First-principles data

At the ωB97X-D3(BJ) level, an intermediate of the gas-phase ligand exchange VCl₄ + Al(N(CH₃)₂)3 → V(N(CH₃)₂)Cl₃ + Al(N(CH₃)₂)2Cl (doublet, with both the old and the new bonds, off the path) shows a V-Cl distance (bond that the reaction breaks) of 2.56 Å, a V-Cl Mayer bond order (bond that the reaction breaks) of 0.51, a Al-N distance (bond that the reaction breaks) of 2.02 Å, a Al-N Mayer bond order (bond that the reaction breaks) of 0.49, a V-N distance (bond that the reaction forms) of 1.94 Å and a V-N Mayer bond order (bond that the reaction forms) of 0.83.
At the ωB97X-D3(BJ) level, the gas-phase protolysis VCl4 + CH3CH(CH3)OH → V(CH3CH(CH3)O)Cl3 + HCl shows a V-Cl distance (reacting bond in the first reactant) of 2.12 Å, a V-Cl Mayer bond order (reacting bond in the first reactant) of 1.20, a Hirshfeld charge on the V in the first reactant of 0.34 e, a H-O distance (reacting bond in the second reactant) of 0.96 Å and a H-O Mayer bond order (reacting bond in the second reactant) of 0.98.